{"formula": "cassiterite (SnO₂)", "case": "substitutional nickel on the tin site (NiSn), charge +1, spin 1/2, about C2v symmetry, nucleus: Ni with 6 O at 1.85 to 1.93 Å, part of the defect, 1.93 Å from the atom with the most spin", "xc": "HSE06 hybrid DFT", "remark": "transition-metal guests' couplings missed their lab check", "⁶¹Ni principal hyperfine coupling constant of smallest magnitude [MHz]": 12.9, "⁶¹Ni A-tensor principal value (middle by magnitude) [MHz]": 13.2, "⁶¹Ni A-tensor principal value of greatest magnitude [MHz]": 18.0, "core-polarisation contribution to a_iso(⁶¹Ni) [MHz]": -2.04}